Simulation summary

| crystal | symmetry | method | result |
|---|---|---|---|
| Th$_{2}$Pd$_{3}$Ge$_{4}$ | Cmcm, no. 63 | PBEsol | fully quasi-harmonic average linear thermal expansivity at room temperature using the PBEsol functional 11.6 ppm/°C; fraction of the positive thermal expansion canceled by negative-Grüneisen modes at room temperature (PBEsol) 0.0 % |
| NaBa$_{2}$BiO | P4/mmm, no. 123 | PBEsol, fully quasi-harmonic | fully quasi-harmonic average linear thermal expansivity at room temperature using the PBEsol functional 23.7 ppm/°C |
| Ta$_{4}$N$_{5}$ | I4/m, no. 87 | PBEsol | fully quasi-harmonic average linear thermal expansivity at room temperature using the PBEsol functional 5.3 ppm/°C; fraction of the positive thermal expansion canceled by negative-Grüneisen modes at room temperature (PBEsol) 0.0 % |
| Ag$_{3}$Tl$_{7}$ | P6$_{3}$mc, no. 186 | PBEsol | fully quasi-harmonic average linear thermal expansivity at room temperature using the PBEsol functional 47.7 ppm/°C; fraction of the positive thermal expansion canceled by negative-Grüneisen modes at room temperature (PBEsol) 0.0 %; adiabatic compression heating coefficient at room temperature calculated with PBEsol 16.8 K/GPa |
| PrIr2B2 | Fddd, No. 70 | PBEsol, fully quasi-harmonic | fully quasi-harmonic average linear thermal expansivity at room temperature using the PBEsol functional 5.8 ppm/°C |
| CaBe2Ge2-type PrNi$_{2}$As$_{2}$ | - | PBEsol | fully quasi-harmonic average linear thermal expansivity at room temperature using the PBEsol functional 13.2 ppm/°C; fraction of the positive contribution to thermal expansion canceled by modes with negative Grüneisen parameters at room temperature (PBEsol) 0.0 % |
| ZrPdP | Pnma, no. 62 | PBEsol | fully quasi-harmonic average linear thermal expansivity at room temperature using the PBEsol functional 10.8 ppm/°C; fraction of the positive thermal expansion canceled by negative-Grüneisen modes at room temperature (PBEsol) 0.0 % |
| Ti$_{2}$CH | P3m1, no. 156 | PBEsol, fully quasi-harmonic | fully quasi-harmonic average linear thermal expansivity at room temperature using the PBEsol functional 5.5 ppm/°C |